DFT results

compound, case, functional, remark, Zn-Br distance in the product between the atoms that were meant to bond [Å]
"zinc-blende ZnS(110), with one H2S for each top Zn, a third of them split into SH and H", "etch step *Zn + *SH + HBr(g) → *Zn-Br + H2S(g) (HBr turning SH into H2S), 1.22 nm² cell", r2SCAN+rVV10, the reference surface relaxed to a lower form, 4.55